DFT results

m-hafnium(IV) oxide, W–C defect pair (W_Hf–C_O), charge -2, spin 1, on the O site with 4 Hf at a mean 2.20 Å, about C1 symmetry, nucleus: W with 1 C at 2.04 Å and 6 O at 2.07 to 2.23 Å, part of the defect and with the most spin by PBEsol on HSE06 geometries (remark: transition-metal guests' couplings missed their lab check; the orbital term is left out, and may be large; the isotropic part lacks core polarization) → axial ¹⁸³W hyperfine coupling b (A∥ = a + 2b) -7.96 MHz